[rMS-RPBEl] BaSrCd3Hg [R3m] (remark: doubtful: it includes the strain energy of another functional's geometry): energy of mixing from BaSrHg4 and BaSrCd4 in the F-43m structure = -10.13 meV/atom